Computed values

- gas-phase dissociative electron attachment e⁻ + MeNHNH2 → CH3NNH2 + H⁻, parent molecule: methylhydrazine: ωB97M-V//ωB97X-D3(BJ) (remark: not checked against measurements) thermochemical threshold energy at 0 K 2.52 eV
- a 6-atom Cu cluster on bare Ge(100), with buckled dimers (p(2×2)), lowest form found, unreacted with the surface: rev-vdW-DF2 (remark: the same calculation in r2SCAN+rVV10 missed its lab check; an atom lies within the surface) energy per atom relative to the bulk metal 0.59 eV, binding energy per atom against free atoms (positive if bound) 3.01 eV, energy to split into adsorbed clusters of 4 and 2 atoms 0.35 eV, energy to split into adsorbed clusters of 3 and 3 atoms 0.07 eV
- the aqueous conversion of [Ce(HPO4)(H2O)8]⁺ (tricapped trigonal prismatic, doublet, ligand bound by 1 phosphoryl O, protonated at phosphoryl O) to [Ce(HPO4)(H2O)6]⁺ (capped trigonal prismatic, doublet, ligand bound by 1 phosphoryl O, protonated at phosphoryl O), balanced by liquid water; ligand, in any protonation state: phosphate: r²SCAN-D4/SMD//B3LYP-D4 with no outer waters (remark: not checked against measurements; Ce's f orbital was held fixed, which can move it by several kJ/mol) standard Gibbs energy change at 25 °C 14.0 kJ/mol
- the gas-phase dissociative ionization e⁻ + Rh(SiH3)(CO)2 → Rh(CO)2⁺ + SiH3 + 2 e⁻: ωB97M-V//ωB97X-D3(BJ) (remark: not checked against measurements; a ground state's spin is unsure) thermochemical threshold energy at 0 K 10.57 eV
- CrB-type YSi (space group Cmcm): TASK (remark: not checked against measurements) Fermi surface area summed over both spins 16.8 Å⁻², mean Fermi velocity 5.73 ×10⁵ m/s, density of states at the Fermi level 0.419 states/(eV atom)
- gaseous ZrCl2I, name: dichloroiodozirconium: ωB97X-D3(BJ) Zr-Cl distance (center to ligand) 2.326 Å, Zr-I distance 2.659 Å, Cl-Zr-Cl angle 120 degrees, Cl-Zr-I angle 120 degrees
- Cl adsorbed on L1_2-Al3Lu(111) (one atom per surface cell), surface unit cell of area 120 Å²: LAK + Boltzmann transport (remark: the same calculation in r2SCAN missed its lab check on pure metals) diffuseness 1 - p of electron scattering (share of drift momentum lost, 0 if specular) 0.665, added resistivity times thickness per surface of a thick film 14.69 μΩ cm nm, diffuse-scattering cross-section per defect 2.6 Å², rise in resistivity times thickness over the clean surface's, scaled to one defect per nm² 0.57 μΩ cm nm
- hafnium orthosilicate (space group I4_1/amd), N on the O site, most stable configuration of each charge state: DD-r²SCAN (remark: the supercell may bias an open shell's anisotropy; not checked against measurements) slope of the formation energy with tensile biaxial strain in the (001) plane (charge 0) -49 meV/%, slope of the formation energy with tensile strain under uniaxial stress along [100] (charge 0, minimum over orientations) -50 meV/%, slope of the formation energy with tensile strain under uniaxial stress along [100] (charge 0, maximum over orientations) 3 meV/%